Cd5Cu [P-3m1]; hybrid DFT (HSE06); density of states within about 0.2 eV of the Fermi level: 0.271 states/eV per atom
In3AlNSb3 [Amm2]; DFT-PBEsol; density of states within about 0.2 eV of the Fermi level: 0.260 states/eV per atom
ThSi2-type YSi2 [I41/amd], -1.5% uniaxial strain along [100]; DFT-PBEsol; density of states within about 0.2 eV of the Fermi level: 0.391 states/eV per atom; energy relative to the unstrained cell: 0.247 meV/atom; uniaxial stress, positive in tension: -0.803 GPa
BaY [P63/mmc]; DFT (r2SCAN); density of states within about 0.2 eV of the Fermi level: 1.630 states/eV per atom; Drude plasma energy (mean over directions): 2.872 eV; Drude plasma energy (in the basal plane): 2.994 eV; Drude plasma energy (along c): 2.611 eV; resistivity times mean free path, ρλ (mean over directions): 17.88 10⁻¹⁶ Ω m²; resistivity times mean free path, ρλ (in the basal plane): 16.74 10⁻¹⁶ Ω m²
W2SiP [P4mm]; DFT-PBEsol; density of states within about 0.2 eV of the Fermi level: 0.283 states/eV per atom; mean Fermi velocity: 6.393 10⁵ m/s; shear modulus (Hill average): 174.1 GPa; Young's modulus (Hill average): 425.4 GPa; elastic constant C11: 431.6 GPa; elastic constant C12: 180.6 GPa
CoIr7 [Fm-3m]; DFT-PBEsol; density of states within about 0.2 eV of the Fermi level: 1.194 states/eV per atom; spin polarisation near the Fermi level: 16.45 %; largest spin moment on one atom: 1.525 μB
Mo6PtAg [Pm-3]; vdW-DF-C09; density of states within about 0.2 eV of the Fermi level: 0.874 states/eV per atom
Nb2Mn3Si [R-3m]; DFT-PBEsol; density of states within about 0.2 eV of the Fermi level: 1.043 states/eV per atom; spin polarisation near the Fermi level: 48.58 %; largest spin moment on one atom: 0.988 μB
ZrHfIr6 [P4/mmm]; r2SCAN+SOC; density of states within about 0.2 eV of the Fermi level: 0.670 states/eV per atom
Zr2NbMo5 [C2/m]; hybrid DFT (HSE06); density of states within about 0.2 eV of the Fermi level: 0.734 states/eV per atom; shear modulus (Hill average): 70.83 GPa; Young's modulus (Hill average): 190.5 GPa; Poisson's ratio (Hill average): 0.345; longitudinal speed of sound in a polycrystal: 5.689 km/s; transverse speed of sound in a polycrystal: 2.768 km/s
AlLaPtAu [R3m]; HSE12s; density of states within about 0.2 eV of the Fermi level: 0.510 states/eV per atom; mean Fermi velocity: 6.520 10⁵ m/s
LaPtSn [P-6m2], -2.4% (11-20) biaxial strain; hybrid DFT (HSE06); density of states within about 0.2 eV of the Fermi level: 0.293 states/eV per atom; mean Fermi velocity: 6.495 10⁵ m/s; mean in-plane stress, positive in tension: -2.558 GPa